Calculated properties

PbSiCS (R3m), sheet, 2 layers by HSEsol (remark: doubtful) → electron affinity 3.73 eV
HfZrN2Cl2, 2D slab by GGA-PBE → electron affinity 4.50 eV
Si2N2O (Cmc21), (010) surface, 5.5 Å film by GGA-PBE → electron affinity 3.69 eV
ordered SnS1.5Se0.5 (Pmc21), 2D slab, 2 layers by HSE06@PBE (remark: doubtful) → electron affinity 5.00 eV
hafnium orthosilicate(0 1 0) slab (Cmmm), 13.1 Å film by GGA-PBE → electron affinity 5.45 eV
GaAlNAs(11-20) slab (P3m1), 3.6 Å film by optB88-vdW → electron affinity 3.51 eV
SrZrO3 (Pnma), (100) surface, 11.8 Å film by GGA-PBEsol → electron affinity 2.26 eV
zinc-blende gallium(III) arsenide(1 1 0) slab (F-43m), 22.0 Å film by DFT-LDA → electron affinity 4.43 eV; vs experiment: electron affinity = 4.07 eV (single crystal, (110) face, photoelectric threshold minus gap)